First-principles data

When MnFe2Co3 (P4/mmm) (+2.4% biaxial strain in the (110) plane, other dimensions held) is calculated with PBEsol+DMFT, the largest lasting moment of a d shell in the paramagnet is 3.541 μB and the largest instantaneous moment of a d shell is 3.703 μB. When RuPt (P4/mmm) ([100], [001] shear strain component = +5.4%) is calculated with PBEsol+DMFT, the largest lasting moment of a d shell in the paramagnet is 0.249 μB, the largest instantaneous moment of a d shell is 1.619 μB and the mass enhancement of the quasiparticles is 1.204. When NiCo2Pt (P4/mmm) is calculated with PBEsol+DMFT, the largest lasting moment of a d shell in the paramagnet is 1.346 μB, the largest instantaneous moment of a d shell is 1.804 μB and the mass enhancement of the quasiparticles is 3.373. We ran PBEsol+DMFT on InCrO2 (R-3m) (+1% biaxial strain in the (11-20) plane) and found that its largest lasting moment of a d shell in the paramagnet is 2.927 μB and its largest instantaneous moment of a d shell is 3.070 μB. We ran PBEsol+DMFT on SrCrGe (P4/nmm) (remark: not the ground state) and found that its largest lasting moment of a d shell in the paramagnet is 3.399 μB and its largest instantaneous moment of a d shell is 3.674 μB. We ran PBEsol+DMFT on HfMoSe2Te2 (P-6m2) and found that its largest lasting moment of a d shell in the paramagnet is 0.098 μB, its largest instantaneous moment of a d shell is 1.819 μB and its mass enhancement of the quasiparticles is 1.047. When TiLi (P4/nmm) is calculated with PBEsol+DMFT, the largest lasting moment of a d shell in the paramagnet is 0.120 μB, the largest instantaneous moment of a d shell is 1.692 μB and the mass enhancement of the quasiparticles is 1.136. We ran PBEsol+DMFT on RuAl (P2/m) and found that its largest lasting moment of a d shell in the paramagnet is 0.141 μB, its largest instantaneous moment of a d shell is 1.406 μB and its mass enhancement of the quasiparticles is 1.207. When KScTi2O6 (Imm2) (at the lattice parameters of KScHf2O6) is calculated with PBEsol+DMFT, the largest lasting moment of a d shell in the paramagnet is 0.000 μB and the largest instantaneous moment of a d shell is 1.174 μB. We ran PBEsol+DMFT on V2CrFe (Fm-3m) and found that its largest lasting moment of a d shell in the paramagnet is 0.146 μB, its largest instantaneous moment of a d shell is 1.875 μB and its mass enhancement of the quasiparticles is 1.236. When RuSn2 (I4/mcm) is calculated with PBEsol+DMFT, the largest lasting moment of a d shell in the paramagnet is 0.119 μB, the largest instantaneous moment of a d shell is 1.457 μB and the mass enhancement of the quasiparticles is 1.134. We ran PBEsol+DMFT on Fe2Si (P-3m1) and found that its largest lasting moment of a d shell in the paramagnet is 2.301 μB and its largest instantaneous moment of a d shell is 2.572 μB. We ran PBEsol+DMFT on TaV3C4 (Pm-3m) and found that its largest lasting moment of a d shell in the paramagnet is 0.135 μB, its largest instantaneous moment of a d shell is 1.744 μB and its mass enhancement of the quasiparticles is 1.200. We ran PBEsol+DMFT on YNbN2 (R-3m) and found that its largest lasting moment of a d shell in the paramagnet is 0.129 μB, its largest instantaneous moment of a d shell is 1.596 μB and its mass enhancement of the quasiparticles is 1.115. We ran PBEsol+DMFT on NbS2 (R-3m) and found that its largest lasting moment of a d shell in the paramagnet is 0.154 μB, its largest instantaneous moment of a d shell is 1.676 μB and its mass enhancement of the quasiparticles is 1.117. We ran PBEsol+DMFT on V4SiC2P (P-6m2) and found that its largest lasting moment of a d shell in the paramagnet is 0.141 μB, its largest instantaneous moment of a d shell is 1.769 μB and its mass enhancement of the quasiparticles is 1.176. When PtNiAl2 (I-4m2) is calculated with PBEsol+DMFT, the largest lasting moment of a d shell in the paramagnet is 0.032 μB, the largest instantaneous moment of a d shell is 0.956 μB and the mass enhancement of the quasiparticles is 1.121. We ran PBEsol+DMFT on YCo3NiSn (P2/m) and found that its largest lasting moment of a d shell in the paramagnet is 0.797 μB, its largest instantaneous moment of a d shell is 1.583 μB and its mass enhancement of the quasiparticles is 2.261. We ran PBEsol+DMFT on ZrScRu2Co4C2 (I4/mmm) and found that its largest lasting moment of a d shell in the paramagnet is 0.275 μB, its largest instantaneous moment of a d shell is 1.490 μB and its mass enhancement of the quasiparticles is 1.578. We ran PBEsol+DMFT on PdSnF6 (R-3) (+1.5% biaxial strain in the (0001) plane) and found that its largest lasting moment of a d shell in the paramagnet is 1.847 μB and its largest instantaneous moment of a d shell is 1.886 μB. When Sc3Pd2Au (P4/mmm) (at the lattice parameters of Sc3Pd2Ni) is calculated with PBEsol+DMFT, the largest lasting moment of a d shell in the paramagnet is 0.020 μB, the largest instantaneous moment of a d shell is 0.745 μB and the mass enhancement of the quasiparticles is 1.004. We ran PBEsol+DMFT on LiInRuH6 (P312) and found that its largest lasting moment of a d shell in the paramagnet is 0.000 μB and its largest instantaneous moment of a d shell is 1.296 μB. When Sr2CuO3 (Immm) (uniaxial strain ∥ [001]: +2%) is calculated with PBEsol+DMFT (remark: doubtful: the run may have ended in a false, metastable or unconverged electronic or spin state), the largest lasting moment of a d shell in the paramagnet is 0.172 μB and the mass enhancement of the quasiparticles is 1.748. When MgFe2O3 (C2/m) is calculated with PBEsol+DMFT (remark: not the ground state), the largest lasting moment of a d shell in the paramagnet is 3.840 μB and the largest instantaneous moment of a d shell is 3.860 μB. When TiAg2In (F-43m) is calculated with PBEsol+DMFT, the largest lasting moment of a d shell in the paramagnet is 0.466 μB, the largest instantaneous moment of a d shell is 1.787 μB and the mass enhancement of the quasiparticles is 1.376. When IrNiSn4 (R-3m) is calculated with PBEsol+DMFT, the largest lasting moment of a d shell in the paramagnet is 0.040 μB, the largest instantaneous moment of a d shell is 0.963 μB and the mass enhancement of the quasiparticles is 1.072. We ran PBEsol+DMFT on MgRuO4F (C2/m) and found that its largest lasting moment of a d shell in the paramagnet is 0.476 μB, its largest instantaneous moment of a d shell is 1.707 μB and its mass enhancement of the quasiparticles is 1.340. We ran PBEsol+DMFT on VGeSb (I4mm) (at the lattice parameters of VGeAs) and found that its largest lasting moment of a d shell in the paramagnet is 0.155 μB, its largest instantaneous moment of a d shell is 1.850 μB and its mass enhancement of the quasiparticles is 1.209. We ran PBEsol+DMFT on TiIr2Ga (I4/mmm) and found that its largest lasting moment of a d shell in the paramagnet is 0.017 μB, its largest instantaneous moment of a d shell is 1.504 μB and its mass enhancement of the quasiparticles is 1.042. We ran PBEsol+DMFT on MoPt2 (Immm) (-3% uniaxial strain along [010], other dimensions held) and found that its largest lasting moment of a d shell in the paramagnet is 0.116 μB, its largest instantaneous moment of a d shell is 1.777 μB and its mass enhancement of the quasiparticles is 1.077. When Co2GeS4 (I-42m) is calculated with PBEsol+DMFT (remark: doubtful: the run may have ended in a false, metastable or unconverged electronic or spin state), the largest lasting moment of a d shell in the paramagnet is 1.257 μB, the largest instantaneous moment of a d shell is 1.862 μB and the mass enhancement of the quasiparticles is 3.177. We ran PBEsol+DMFT on Sr2CaRuS6 (I4/m) and found that its largest lasting moment of a d shell in the paramagnet is 0.066 μB and its largest instantaneous moment of a d shell is 1.227 μB.